{"compound": "InGaZnO4 (amorphous)", "system": "Ga atom (bonded to 5 O; 3.64 Å from the defect) at an O vacancy holding one H (charge +1; as H on metal; the missing O was bonded to 1 In, 1 Ga and 1 Zn; nearest metals Ga at 1.8 Å, Zn at 2.1 Å, In at 2.4 Å, Zn at 3.0 Å and Ga at 3.5 Å)", "method": "r2SCAN", "remark": "not checked against measurements; a learned potential made the glass; includes a lasting rearrangement of the glass; without the cell's charged background, about 0.2 eV higher per unit of positive charge; with the core hole its sign may differ", "Ga 1s binding energy shift in the initial-state approximation, relative to the Ga mean in the pristine film [eV]": 0.40, "initial-state chemical shift of the Ga 1s XPS binding energy from the same atom's defect-free value [eV]": -0.07}
{"compound": "quartz (SiO2)", "space_group": "P3_221, trigonal", "system": "pair made of a Mg substitutional on Si and a N substitutional on O, C1-symmetric defect with net charge +1", "method": "RPBE at r2SCAN's lattice", "N-O bond distance at the defect site [Å]": 1.280}